Computed values

With HSE06+SOC, we obtain for free carriers (electrons) in Rb2PdI2Br4 [I4/mmm, tetragonal] a maximum PF/τ at room temperature of 12 ×10¹⁰ W/(m K² s), a maximum PF/τ at 600 K of 38 ×10¹⁰ W/(m K² s) and a maximum PF/τ at 900 K of 64 ×10¹⁰ W/(m K² s).
With HSE06+SOC, we obtain for mobile holes (h⁺) in cubic boron arsenide a maximum PF/τ at room temperature of 8.3 ×10¹⁰ W/(m K² s), a maximum PF/τ at 600 K of 30 ×10¹⁰ W/(m K² s) and a maximum PF/τ at 900 K of 59 ×10¹⁰ W/(m K² s).
With r2SCAN, we obtain for LaTaN3 [Cm, monoclinic] (300 K) a median mean free path (MFP) of heat-conducting phonons of 37 nm, a v_median of heat-carrying phonons of 2.9 km s⁻¹ and a median τph (heat carriers) of 13 ps.
With r2SCAN, we obtain for sodium iron arsenide [P4/nmm, tetragonal] a shortest Fe–As bond length of 2.47 Å and a shortest Na–As bond length of 3.03 Å.
With HSE06+SOC, we obtain for TaSb2 [C2/m] a thermopower S at room temperature (undoped, direction of third-highest electrical conductivity) of -28 uV/K, a thermopower S at 600 K (undoped, direction of third-highest electrical conductivity) of -41 uV/K and a thermopower S at 900 K (undoped, direction of third-highest electrical conductivity) of -34 uV/K.
With r2SCAN, we obtain for SrAgScS3 [P21/m, monoclinic] a root-mean-square displacement of silver atoms along a at 298 K of 0.188 Å, an rms displacement of Ag along the b axis at 298 K of 0.150 Å, a r.m.s. amplitude of thermal vibration of Ag along the c-axis at T = 298 K of 0.114 Å, a root-mean-square displacement of strontium atoms along a at 298 K of 0.111 Å, an rms displacement of Sr along the b axis at 298 K of 0.089 Å and a r.m.s. amplitude of thermal vibration of Sr along the c-axis at T = 298 K of 0.114 Å.
With r2SCAN, we obtain for russellite bismuth tungstate (300 K) a median mean free path (MFP) of heat-conducting phonons of 3.0 nm, a v_median of heat-carrying phonons of 2.0 km s⁻¹ and a median τph (heat carriers) of 3.0 ps.
Calculations on BaAgW2O8 [P-1] with r2SCAN (remark: has imaginary modes) yield a minimum phonon frequency (negative if imaginary) of -18 1/cm, a max. phonon frequency of 933 1/cm and a highest zone-center longitudinal optical phonon frequency of 933 1/cm.